| compound | space group | system | theory | result |
|---|---|---|---|---|
| monoclinic BiInOSc4 | P2_1/m, No. 11 | neutral oxygen vacancy (V_O), 28-atom cell | r²SCAN | DOS within ~0.4 eV of EF 0.852 states/eV per atom |
| hexagonal NSnTi2 | P6_3/mmc, No. 194 | neutral nitrogen vacancy (V_N), 32-atom cell | SCAN+rVV10 | DOS within ~0.4 eV of EF 0.643 states/eV per atom |
| orthorhombic IrTa4W3 | Pmmm, No. 47 | niobium atom occupying a tantalum lattice site (Nb_Ta) (next to 2 Ir and 6 W), 1 in 16 | GGA-PBEsol | DOS within ~0.4 eV of EF 0.522 states/eV per atom |
| cubic BPd2Pt6 | Fm-3m, No. 225 | zinc atom occupying a platinum lattice site (Zn_Pt), 1 in 24 | vdW-DF2 | DOS within ~0.4 eV of EF 1.121 states/eV per atom |
| BaFeO3 | Pm-3m | Y substituting for Ba, 1 in 7 | r²SCAN | DOS within ~0.4 eV of EF 0.191 states/eV per atom; near-EF spin polarization 5.15 %; total magnetic moment per cell 27.93 Bohr magnetons; maximum spin magnetic moment on a single atom 3.431 Bohr magnetons |
| orthorhombic C4Hf2NbSi | Pmc2_1, No. 26 | neutral silicon vacancy (V_Si), 32-atom cell | mBEEF | DOS within ~0.4 eV of EF 0.225 states/eV per atom |
| rhombohedral GaRu4Zr3 | R-3m, No. 166 | tin atom occupying a gallium lattice site (Sn_Ga), 1 in 4 | HSE | DOS within ~0.4 eV of EF 0.290 states/eV per atom |
| cubic CuGaLaMg | F-43m, No. 216 | neutral gallium vacancy (V_Ga), 32-atom cell | LDA | DOS within ~0.4 eV of EF 0.456 states/eV per atom |
| trigonal ordered TaSnS3.5Se0.5 | P3m1, No. 156 | - | LDA | DOS within ~0.4 eV of EF 0.307 states/eV per atom |
| ZrInSeS | R3m | - | r2SCAN-L | DOS within ~0.4 eV of EF 0.436 states/eV per atom |
| orthorhombic CuPd5Sn2 | Pbam, No. 55 | neutral tin antisite on the palladium site (Sn_Pd) (site 2 of 3), 32-atom cell | HSE | DOS within ~0.4 eV of EF 0.326 states/eV per atom |
| D022 Al3Nb | - | - | r2SCAN+rVV10 | DOS within ~0.4 eV of EF 0.153 states/eV per atom |